First-principles data

1. unsupported (011) nanosheet comprising 8 cationic layers of orthorhombic Pca21-Hf$_{0.5}$Zr$_{0.5}$O$_2$, -3% in-plane biaxial strain, no adsorbates, polar axis along [001], Hf and Zr on alternating planes: r2SCAN+rVV10 (remark: not checked against measurements; it may have no barrier to the lower form; only metastable) average net cation charge from Bader analysis in cation layer 7, counted from the face with positive bound charge 2.65 e, average net cation charge from Bader analysis in cation layer 8, counted from the face with positive bound charge 2.60 e